Simulation summary

m-HfO₂, Sn_Hf-Nᵢ pair, charge 0, spin 1/2, about C1 symmetry, nucleus: Hf with 6 O at 2.03 to 2.23 Å and 1 N at 2.41 Å, 2.41 Å from the atom with the most spin
functional: PBEsol on HSE06 geometries
net spin on the atom (in its Voronoi cell): 0.029 electrons